Simulation summary

InGa5P3As3 (Pm), Sn substituting for P (site 2 of 3), 1 in 6; PBE; computed gap between filled and empty levels: 0.000 eV
intermetallic Pt3Zn, slab cut parallel to the (111) plane, approx. thickness 9 Å, Li instead of the outermost Zn; PBEsol; density of states within about 0.2 eV of the Fermi level: 0.961 states/eV per atom